DFT results

[r²SCAN+rVV10] Ti₄NiZn(1 0 1) surface (space group P4/mmm), film thickness 11.4 Å: D(E) averaged from about 0.2 eV below to about 0.2 eV above EF = 0.837 states/eV per atom
[HSE06+D3(BJ)] Sb₃AsS₆ (space group Pmc2₁), ultrathin sheet, 2L (remark: doubtful): conduction band minimum below the vacuum level = 4.65 eV
[PET-MAD-S 1.6 (machine-learned potential)] Ba₃OsRu₂Rh₃P₆ (space group F222): polycrystalline shear wave velocity = 2.532 km/s, Debye temperature derived from elastic moduli = 308.8 K
[HISS] YSc2Pd4In (space group R-3m), Gd substituting for Y, 1 in 4: D(E) averaged from about 0.4 eV below to about 0.4 eV above EF = 0.438 states/eV per atom, spin polarization around the Fermi energy = 0.37 %, total spin magnetic moment of the cell = 7.527 Bohr magnetons, largest on-site spin moment = 7.117 Bohr magnetons
[HISS] Fr₂RbGaF₆ (space group Fm3̄m), substitutional aluminum on the gallium site (Al_Ga), 1/4 substitution: theoretical widest DOS gap near the Fermi level EF = 8.868 eV, theoretical gap between the highest occupied and lowest unoccupied levels = 8.868 eV
[r2SCAN] Ti₂Ta(101̄1) surface (space group P6/mmm), film thickness 4.5 Å (remark: doubtful: the cells may differ in a second way, such as a distortion that only some of them made, so their differences needn't come from the stated change): D(E) averaged from about 0.2 eV below to about 0.2 eV above EF = 1.733 states/eV per atom
[r²SCAN+D3(BJ)+SOC] MgYSc₄(1 0 1) surface (space group P4/mmm), film thickness 9.6 Å (remark: doubtful: it includes the strain energy of another functional's geometry): surface energy σ = 1.33 J m-2
[HSE12s+SOC] Ti₄AuN₃ (space group P6₃/mmc), substitutional chlorine on the nitrogen site (Cl_N) (site 1 of 2), 16.7% Cl doping: D(E) averaged from about 0.4 eV below to about 0.4 eV above EF = 0.415 states/eV per atom